Calculated properties

According to PBE0-D3(BJ)/SMD//B3LYP-D4, the aqueous cleavage of the Si-O bond of Si(OH)3-OH by H2PO4⁻ (3 further explicit waters, etchant at 1 mol/L, associative path) (remark: this method missed its lab check) has a Gibbs free energy of the reactant complex relative to the separated reactants at 25 °C of 2.8 kJ mol⁻¹, a Gibbs free energy of the first transition state (Si-O bond formation and H transfer) relative to the separated reactants at 25 °C of 55.8 kJ mol⁻¹, a ΔG(INT) vs. separated reactants (adduct, 25 °C) of 45.8 kJ mol⁻¹, a ΔG of TS2 vs. separated reactants (Si–O cleavage, 25 °C) of 54.2 kJ mol⁻¹ and a relative free energy of the product complex (PC) at 25 °C, with the sum of the isolated reactants set to zero of -3.9 kJ mol⁻¹. According to LC-ωPBE-D3(BJ)/SMD//B3LYP-D4, Si(CH3)(OH)2–OH + H3PO4 (aqueous Si–O cleavage, low-k organosilicate cluster model) (plus 3 explicit H2O, etchant conc. 1 M, proceeding associatively) (remark: this method missed its lab check) has a Gibbs free energy of the reactant complex relative to the separated reactants at 25 °C of 16.6 kJ mol⁻¹, a Gibbs free energy of the first transition state (Si-O bond formation and H transfer) relative to the separated reactants at 25 °C of 74.9 kJ mol⁻¹, a G(first intermediate, adduct) − G(separated reactants) at 25 °C of 51.2 kJ mol⁻¹, a ΔG(IM2) relative to isolated reactants (adduct, T = 25 °C) of 60.5 kJ mol⁻¹ and a relative free energy of the product complex (PC) at 25 °C, with the sum of the isolated reactants set to zero of 7.1 kJ mol⁻¹.